Simulation summary

## monoclinic ZrO2 (space group P21/c), Ru on Zr's site, charge -3, spin 1/2, about C1 symmetry, nucleus: O with 1 Ru at 2.06 Å and 3 Zr at 2.10 to 2.22 Å, 2.06 Å from the atom with the most spin
DD-PBE0 on HSE06 geometries results
remark: this charge is never the stable one
isotropic hyperfine interaction with the oxygen-17 nucleus: -9.49 MHz
¹⁷O dipolar hyperfine coupling T (A∥ = a_iso + 2T): -6.56 MHz
nuclear quadrupole coupling constant of ¹⁷O: -2.43 MHz
Voronoi atomic spin population ρ: 0.038 electrons

## bixbyite In2O3 (space group Ia-3), Cd on In's site, charge 0, spin 1/2, on the In site with 6 O at a mean 2.19 Å, about C2 symmetry, nucleus: O with 1 Cd at 2.14 Å and 3 In at 2.19 to 2.24 Å, with the most spin, mean of 2 alike
HSE06 hybrid DFT results
isotropic hyperfine interaction with the oxygen-17 nucleus: -29.7 MHz
¹⁷O dipolar hyperfine coupling T (A∥ = a_iso + 2T): -41.4 MHz
nuclear quadrupole coupling constant of ¹⁷O: -5.18 MHz
asymmetry parameter η: 0.34
Voronoi atomic spin population ρ: 0.251 electrons
net s-electron spin within the atom's projector augmented-wave sphere: 0.006 electrons